Calculated properties

According to DFT (PBEsol), the band of the C-H stretch of CH bonded to two C and Co (5 modes per cell) at the reacting site after the step CoCp(CO)2 → Co(C5H5)(CO)* + CO* on Ru(0001) with no preadsorbed species (1.0 nm² cell) (remark: such values missed their lab check in r2SCAN+rVV10; the product may have lower forms) has an ω_harm (intensity-weighted mean) of 3151 cm⁻¹. According to r2SCAN+rVV10, a rearranged form of bare β-Si3N4(0001), after replacing 2.7 N per nm² by 3 Br each (1.50 nm² cell) (remark: a rebuilt layer, which a real surface needn't reach) has an E_HOMO of the slab's top half (vs. vacuum level) of -6.44 eV and an E_CBM − E_vac for the slab's top half of -2.56 eV. According to r2SCAN+rVV10//rev-vdW-DF2, CH3CHCH2_ads on platinum (111) (remark: the same calculation in rev-vdW-DF2 missed its lab check) has an energy of adsorption (negative = exothermic) of -1.80 eV and a formation energy relative to CH4(g) and H2(g) of 1.37 eV. According to BEEF-vdW + harmonic transition-state theory on rescaled rev-vdW-DF2 geometries and vibrations, P ingress at the Sc-terminated (010) face of ScSi (axes c < a < b, 1.7 P atoms/nm², from its most stable site on the surface to that 2.15 to 4.3 Å deep) (remark: not checked against measurements; run without spin, though it may be magnetic; the saddle leads to a state with a displaced host atom) has a log₁₀(k/s⁻¹) at 200 °C of -29.4, a log₁₀(k/s⁻¹) at 300 °C of -22.2 and a log₁₀(k/s⁻¹) at 400 °C of -17.1. At the r2SCAN meta-GGA level, P_Si + H near the Si3N4/Si(001) interface (9.3 Å into the Si from interface 1) (remark: one site in one model; not checked against measurements) shows a binding energy (positive = bound) relative to interstitial H located 8.5 Å into the Si, with the Fermi level at the Si valence band maximum of -0.45 eV. At the r2SCAN on r2SCAN+rVV10 geometries level, a surface Ti atom (bonded to 5 N, and to N of the adsorbate; level with the adsorbate-free surface's top heavy atom; one of 3 alike) beside intact adsorbed Hf(NEtMe)4 on clean (100)-oriented TiN surface (coverage 0.56 per nm²) shows an atoms-in-molecules (AIM) charge on Ti in the ground state of 1.84 e, an atoms-in-molecules (AIM) charge on Ti with the core vacancy present and its charge counted of 1.46 e and a range of initial-state Ti 2p3/2 core-level shifts among like atoms (max − min) of 0.39 eV. According to rev-vdW-DF2//r2SCAN+rVV10, the reaction Mg* + 2 F* + 2 THF(g) → Mg vacancy + MgF2(THF)2(g) at a top Mg atom (originally bonded to 5 F) on MgF2(110) (1.58 nm² cell) (remark: not checked against measurements) has an overall ΔE per removed atom of 3.23 eV. According to DD-r2SCAN, the point defect Cr_Ga in zinc-blende GaP (in its lowest form at each charge) (remark: not checked against measurements) has an Ω_rel for q = -1 with EF at the valence-band maximum of 2.8 Å³, a relaxation volume at charge -1, Fermi level at the bottom of the conduction band of 5.6 Å³, a (dE_f/dε_∥)_min over orientations, (001) biaxial strain, tension positive, q = -1, EF = E_VBM of -82 meV/%, an upper bound over defect orientations of the formation energy change per unit tensile biaxial strain in the (001) plane, charge -1, Fermi level at VBM of 14 meV/%, a rate of change of the formation energy with uniaxial-stress tensile strain along [110], q = -1, Fermi energy at the valence band edge, lowest value over orientations of -40 meV/% and a max. dE_f/dε over orientations (uniaxial stress ∥ [110], tensile ε > 0, q = -1, EF = E_VBM) of 7 meV/%. According to G0W0@ωB97X-D3(BJ)//ωB97X-D3(BJ), gaseous Ru(Me-amd)(CO) (name: carbonyl(N,N'-dimethylacetamidinato)ruthenium) (remark: not checked against measurements) has an IE of occupied level 7, numbered from the top with degenerate levels merged of 8.6 eV, an IE of occupied level 8, numbered from the top with degenerate levels merged of 8.9 eV, an IE of occupied level 9, numbered from the top with degenerate levels merged of 10.2 eV, an IE of occupied level 10, numbered from the top with degenerate levels merged of 11.2 eV, an IE of occupied level 11, numbered from the top with degenerate levels merged of 11.8 eV and an IE of occupied level 12, numbered from the top with degenerate levels merged of 13.6 eV. According to HSE06 (partly with r2SCAN force constants) + T-matrix and Boltzmann transport, the point defect Co_Zn in wurtzite ZnO (P63mc, hexagonal) (neutral, 3 unpaired electrons, 1e20 defects/cm³) (remark: the same calculation in r2SCAN missed its lab check; leaves out scattering by the defect's spin or reorientation; the change in the bonds probably reaches beyond the atoms calculated) has a ⟨τph-def⁻¹⟩ at 1.5 THz (IFC perturbation only) of 0.022 ns⁻¹, a ⟨τph-def⁻¹⟩ at 2 THz (IFC perturbation only) of 0.057 ns⁻¹, a ⟨τph-def⁻¹⟩ at 3 THz (IFC perturbation only) of 0.39 ns⁻¹ and a ⟨τph-def⁻¹⟩ at 4 THz (IFC perturbation only) of 0.40 ns⁻¹. At the r2SCAN meta-GGA level, an In atom (bonded to 5 O; 2.63 Å from the defect) at an O vacancy (charge +2; the missing O was bonded to 3 In and 1 Zn; nearest metals Zn at 2.1 Å, In at 2.3 Å, In at 2.4 Å, In at 2.6 Å and Ga at 3.8 Å) in a-In–Ga–Zn–O with cation ratio In:Ga:Zn = 3:1:1 (remark: not checked against measurements; a learned potential made the glass; without the cell's charged background, about 0.2 eV higher per unit of positive charge; with the core hole its sign may differ) shows an In 1s binding energy shift in the initial-state approximation, relative to the In mean in the pristine film of 0.43 eV and an initial-state contribution to the In 1s binding energy shift, referenced to the same atom with no defect present of 0.51 eV. According to DD-PBE0, interstitial H in amorphous In-Hf oxide (In:Hf = 5:1) (Fermi level at the conduction band minimum, against ½H2) (remark: a learned potential made the glass; the activation energy is too high, to judge by measurements on In-Ga-Zn oxides) has a σ(E_f,min + Em,LR) over samples, q = +1 of 0.06 eV. At the RPBE//r2SCAN+rVV10 level, the etch step (*Ge)(*Si)SiCl2 + Cl2(g) → (*Ge)SiCl3 + *SiCl (Cl2 breaking the Si-Si back bond; once the site has reacted with 1 Cl2) on Si0.5Ge0.5(100)-(2×1), with one Cl on each dimer atom (1.22 nm² cell) (remark: not checked against measurements; includes the strain of a crowded layer; one random arrangement of the alloy) shows an adsorption energy of the reactant in the initial state, negative when bound of 0.10 eV and a ΔE_rxn (separated reactants → product) of -1.49 eV. According to ωB97X-D3(BJ), gaseous SeCl(NEt2)⁻ (doublet, in loosely held pieces, anion of: chloro(diethylamido)selenium) has an internuclear separation R(Se–Cl) of 5.845 angstrom and an internuclear separation R(Se–N) of 1.775 angstrom. According to r2SCAN meta-GGA, an O atom (bonded to 1 Ga and 2 Zn; 3.02 Å from the defect) at interstitial H (charge +1; as a hydroxyl; nearest metals Zn at 2.4 Å, Zn at 2.4 Å, Zn at 2.6 Å, Ga at 2.7 Å and Zn at 2.7 Å) in amorphous Ga-Zn-O with Ga:Zn = 1:1 (remark: not checked against measurements; a learned potential made the glass; includes a lasting rearrangement of the glass; without the cell's charged background, about 0.2 eV higher per unit of positive charge; with the core hole its sign may differ) has an O 1s binding energy shift in the initial-state approximation, relative to the O mean in the pristine film of -0.23 eV and an initial-state contribution to the O 1s binding energy shift, referenced to the same atom with no defect present of -0.03 eV. At the r2SCAN+rVV10//rev-vdW-DF2 level, Al(CH3CH(CH2)CH3)F2 adsorbed on Al/Ru-terminated RuAl(110) (remark: the same calculation in rev-vdW-DF2 missed its lab check; the slab's lower magnetic state isn't used) shows an energy of adsorption (negative = exothermic) of -2.21 eV and a formation energy ΔEf with respect to solid aluminum and gaseous CH4, HF and H2 of -2.05 eV. At the RPBE//r2SCAN+rVV10 level, the ligand transfer F* + B(CH3)3 → CH3* + BF(CH3)2, which hands CH3 to a top Al atom (originally bonded to 3 O and 3 F) on fluorinated α-Al2O3(0001), with 15.3 F per nm² (1.37 nm² cell) (remark: r2SCAN+rVV10 missed its lab check on barriers; a surface atom is also pulled from its site; the product has a lower form) shows a largest cumulative energy rise from any state to a later one on the reaction and desorption pathway of 2.40 eV. According to transition-state theory on r2SCAN+rVV10, the reaction Se-Se + H2S → Se-SH + H-Se of one molecule with one Se-Se bond in GeSe2 with an amorphous structure (at one 2.34 Å bond picked for a low transition state and for a low product, with the attacked Se bonded to 1 Se and 1 Ge, and the leaving Se to 1 Se and 1 Ge at an angle of 101° to the bond) (remark: not checked against measurements; a learned potential made the glass; other bonds change too; a higher saddle may lie on the way; no tunnelling or back reaction) has a log10(A/s⁻¹) at 25 °C (ZPE term included in A) of 12.4, a log10 of the rate constant in s⁻¹ from the pre-reaction complex at 400 °C of 2.9, a log10(A/s⁻¹) at 400 °C (ZPE term included in A) of 11.9, a log10 of the rate constant in s⁻¹ from the pre-reaction complex at 900 °C of 6.5 and a log10(A/s⁻¹) at 900 °C (ZPE term included in A) of 11.7. At the r2SCAN+rVV10//rev-vdW-DF2 level, CH3CH2CH2CH3 adsorbed on Al/Cu-terminated θ-CuAl2(101) (remark: the same calculation in rev-vdW-DF2 missed its lab check) shows an energy of adsorption (negative = exothermic) of -0.34 eV and a formation energy relative to CH4(g) and H2(g) of 1.87 eV. According to RPBE, a near-interface O vacancy in polar-face SiO2/4H-SiC interface model 4 (3.3 Å into the amorphous SiO2 from interface 1, the Si face, (0001), of 4H-SiC against SiO2, total charge 0, reaction: Si-Si + a free H atom → Si• + H-Si, or a bridge of H) (remark: one path at one site in one model; may include a change elsewhere in the stack; not checked against measurements) has a reaction energy of -1.70 eV. At the DLPNO-CCSD(T)/CBS//B3LYP-D4 plus ωB97M-V/SMD solvation level, the aqueous reaction SiF3(Si(GeH3)2(SiH3)) + H2O2 → SiF3(OSi(GeH3)2(SiH3)) + H2O (undissociated molecules at 1 mol/L in pure water, no explicit solvent) (remark: checked against only a few measurements) shows a ΔG at 25 °C of -513.4 kJ mol⁻¹. According to DFT (PBEsol), Hf0.5Zr0.5O2:Be (3.12 cat%) in the monoclinic P21/c phase with compensating V_O on 1.56% of sites (clamped to the polar phase's (111) plane at +2% biaxial strain, in its own lowest orientation, one quasi-random Zr16Hf15BeO63 cell) (remark: not checked against measurements) has a total energy relative to the ferroelectric orthorhombic (Pca2_1) film of -31.1 meV per formula unit. At the DLPNO-CCSD(T)/CBS//B3LYP-D4 plus ωB97M-V/SMD solvation level, HF-mediated Si–N bond scission in the SiCN model cluster SiF3-NHCH3 in water (3 further explicit waters, etchant at 1 mol/L, associative path) (remark: this method missed its lab check) shows a free energy of the pre-reaction complex with respect to the isolated reactants at 25 °C of 30.2 kJ mol⁻¹, a G(TS1) − ΣG(isolated reactants) at 25 °C (Si–F bond formation and 2 H transfers) of 40.3 kJ mol⁻¹, a G_rel of the 1st intermediate (adduct, T = 25 °C, referenced to separated reactants) of 10.8 kJ mol⁻¹, a ΔG of the second intermediate vs. separated reactants (adduct, 25 °C) of -66.4 kJ mol⁻¹, a ΔG(TS3, Si–O formation) vs. separated reactants at 25 °C of -51.7 kJ mol⁻¹ and a Gibbs free energy of the third intermediate (adduct) relative to the separated reactants at 25 °C of -82.2 kJ mol⁻¹. At the rev-vdW-DF2 level, the Rh(111)/double-layer graphene coincidence interface containing Mo (one solute atom per 0.81 nm², matched at 13:16 surface cells, rotated by 13.9°, graphene strained by -1.6% and -1.6%) (remark: the same calculation in r2SCAN missed its lab check; an idealized interface, with no sites tried inside the graphene) shows a change in work of separation per solute atom (Rice-Wang model, solute left on the graphene surface, negative for embrittlement) of 7.75 eV. According to B3LYP-D4/C-PCM, the transition state of the first step of aqueous silicon–nitrogen bond cleavage by HF in the silicon nitride model compound Si(OH)3–NHSiH3 (no further explicit waters, etchant at 1 mol/L, associative path; at this point: Si-F forms and H transfer) has a r(Si–N_leaving) of 1.837 angstrom, an absolute value of the imaginary frequency of 151 cm⁻¹, a forming Si–F bond distance of 2.435 angstrom and a ∠(forming bond, bond to LG) of 72 °. According to rev-vdW-DF2//r2SCAN+rVV10, the reaction O-H* + Zr(OMe)4 → O-Zr(OMe)3* + MeOH (first ligand exchange) on hydroxylated monoclinic ZrO2 (-111) with a bridging OH density of 4.5 nm⁻² (1.33 nm² cell) (remark: not checked against measurements; includes a rearrangement of the surface) has a pre-reaction adsorption energy (negative = energetically favorable) of -3.58 eV. At the transition-state theory on HSE06-D3(BJ)//r2SCAN+rVV10 with a CCSD(T) cluster correction level, the etch step (*Si)SiF3 + Br(g) → *Si• + SiBrF3(g) (Br• breaking the last Si-Si back bond; once the site has reacted with 2 F2) on Si(100)-(2×1), with one F on each dimer atom (1.18 nm² cell) (remark: this method missed its lab check on barriers; a barrierless path may exist; its electronic state is in doubt; semilocal DFT tends to lower or remove radicals' barriers; without the halogen atom's spin-orbit coupling) shows a log10(rate/s⁻¹) per free site, from the gas at 1 Torr and 25 °C of -5.2, a log10(rate/s⁻¹) per free site, from the gas at 1 Torr and 250 °C of -1.3 and a log10(rate/s⁻¹) per free site, from the gas at 1 Torr and 600 °C of 0.9. According to r2SCAN+rVV10, the reaction C-H* + ZnEt2 → C-ZnEt* + C2H6 (ligand exchange on a hydrogen-ended surface) on fully H-terminated diamond(111) surface (one H atop every outermost C) (0.88 nm² cell) has a length of the newly formed Zn-C bond in the product of 1.97 angstrom. At the DFT-LDA level, an antiparallel bilayer of CdCl2 on ZrSe2 midway between AbC AcB and AbC BaC stacking (sites lettered from the bottom, anions in capitals, strained to a common lattice) (remark: not checked against measurements) shows a total energy minus that of the AbC AcB-stacked structure of 18.76 meV per unit cell, a vertical separation between the closest atomic planes of neighboring layers of 3.053 angstrom and an electrostatic potential difference (vacuum above minus vacuum below) of 84.9 mV. According to PBEsol on r2SCAN+rVV10 geometries, FE KNbO3 (tetragonal, P4mm, (001) orientation) contacted on both sides by TiN(001) electrodes shorted together (16 cation planes thick, ending in NbO2 below and KO above, rock-salt TiN strained to fit the film, started as one domain, polarized away from the top interface) (remark: the same calculation in HSE06 missed its lab check; the electrode is strained by up to 6.0%; sensitive to the k-mesh; carriers spilled into the film in r2SCAN+rVV10, so barriers and fields reflect a pinned band edge, not the interface) has an electron Schottky barrier height with polarization pointing away from the interface of -0.43 eV, an electron barrier height for polarization directed toward the interface of -0.34 eV, a hole Schottky barrier height with polarization pointing away from the interface of 1.98 eV and a p-type Schottky barrier with polarisation pointing towards the interface of 1.89 eV. At the r2SCAN on HSE06 geometries level, Si-site vanadium next to C-site S in 4H-SiC (4H polytype, charge 0, spin 3/2, on the quasi-cubic site of C and the quasi-cubic site of Si, about Cs symmetry, nucleus: Si with 4 C at 1.83 to 1.93 Å, 2.71 Å from the atom with the most spin, mean of 2 alike) shows a local spin population from Voronoi analysis of 0.028 electrons. At the HSE06 (relaxed in HSE06) level, H_O in a-InWO (In:W = 14:1) (remark: a learned potential made the glass; not checked against measurements; only 6 of 12 sites gave a value; in r2SCAN it would probably ionise first at most sites) shows a site-to-site spread (SD) of the lowest single-jump barrier, metal-site H to OH, q = +1 of 0.15 eV.